First-principles data

r²SCAN+rVV10 run on PbBi30TcSe40S8 [P1] finished: E_form = -0.36 eV atom⁻¹
DFT (r2SCAN) run on tau-boride Ta2Ni21B6 finished: E_form = -0.32 eV atom⁻¹
r²SCAN+rVV10 run on Cd3Sn2TeI4Br4 [P3m1, trigonal] finished: E_form = -0.67 eV atom⁻¹
r²SCAN+rVV10 run on ordered ZnTe0.8S0.2 [Imm2, orthorhombic] finished: E_form = -0.59 eV atom⁻¹
DFT (r2SCAN) run on KZr2Ir2Pt2AlAs2 [R-3m] finished: E_form = -0.92 eV atom⁻¹
DFT (r2SCAN) run on Ag3Po2 [P21/m] finished: E_form = 0.00 eV atom⁻¹
r²SCANh run on Zn7AuTa16O48 [C2/m, monoclinic] finished: E_form = -2.74 eV atom⁻¹
DFT (r2SCAN) run on Ti12Ta6Sn5C12Sb4 [P-62m, hexagonal] finished: E_form = -0.71 eV atom⁻¹